Calculated properties

When Al2SeSBr2 (space group #6) is calculated with PET-OMAD-S+D3(BJ) (machine-learned potential), the bulk modulus is 30 GPa. We ran DFT-LDA on Ta2Pd (space group #140) and found that its volume is 17 Å³/atom. We ran MACE-MPA-0 (machine-learned potential) on Ta2NiRh (space group #25) (3 + 3 superlattice) and found that its volume is 15 Å³/atom. When CdTi2Si (space group #166) is calculated with DFT (PBEsol), the formation energy is -0.1 eV/atom. We ran DFT (PBEsol) on Ta2Nb2FePt (space group #65) (2 + 2 superlattice) and found that its bulk modulus is 231 GPa. We ran DFT (r2SCAN) on NbTiMoCo (space group #99) and found that its density of states within about 0.4 eV of the Fermi level is 0.851 states/eV per atom. We ran DFT (r2SCAN) on MgLaCu2 (space group #194) and found that its density of states within about 0.4 eV of the Fermi level is 0.669 states/eV per atom. When RuPt4Au (space group #38) is calculated with DFT (r2SCAN), the formation energy is 0.1 eV/atom. We ran LAK on Zr2PdAuGa2 (space group #187) (1 + 1 superlattice) and found that its density of states within about 0.4 eV of the Fermi level is 0.691 states/eV per atom. When TaPdPtNi (space group #123) (2 + 2 superlattice) is calculated with EAM (force field) (remark: doubtful: it relaxed to a cell whose proportions differ from the given one's by over 8%), the bulk modulus is 209 GPa. We ran AM05 on AgAl2S3Br (space group #8) and found that its electron effective mass is 0.26 m_e. We ran hybrid DFT (HSE06) on Sc2InAlN4 (space group #6) and found that its median energy of the optical transitions is 7.181 eV. When Hf2Fe3As2 (space group R3m) is calculated with hybrid DFT (HSE06), the volume is 14 Å³/atom. We ran r²SCAN-L on WZ gallium monoarsenide and found that its electron effective mass is 0.05 m_e. Experiment gives GaAs (phase not stated) an electron mass of 0.067 m_e (Γ minimum). We ran MACE-MPA-0 (machine-learned potential) on NiCuSn4 (space group P4/mmm) and found that its bulk modulus is 69 GPa. When Co2Ni2SnSi (space group #26) (1 + 1 superlattice) is calculated with DFT (r2SCAN), the magnetic moment is 0.4 μB/atom. When LiPdCu6 (space group #123) (1 + 1 superlattice) is calculated with hybrid DFT (HSE06), the volume is 12 Å³/atom. When CuSF (space group C2/m) is calculated with DFT-LDA, the volume is 13 Å³/atom. When LaAuSbBi (space group #25) is calculated with DFT (PBEsol), the formation energy is -0.7 eV/atom. When DyCo2BC (space group #107) is calculated with r²SCAN+SOC, the magnetic moment is 1.0 μB/atom. When W2Pt2AlCu (space group #99) (1 + 1 superlattice) is calculated with MS2 (remark: doubtful: it includes the strain energy of another functional's geometry), the formation energy is -0.3 eV/atom. We ran hybrid DFT (HSE06) on BaSrOTe (space group Pma2) (2 + 2 superlattice) and found that its volume is 30 Å³/atom. When a 2D slab of CaTlSCl (two layers, parallel, Tl over S) is calculated with r²SCAN+rVV10, the lattice constant a is 4.037 Å, the mean distance to the nearest neighbour is 2.805 Å, the height between the outermost atoms is 12.86 Å and the spacing of the two layers' centres is 8.053 Å. We ran optB86b-vdW on Cd2OTe (space group #122) (remark: doubtful: it includes the strain energy of another functional's geometry) and found that its formation energy is -0.7 eV/atom.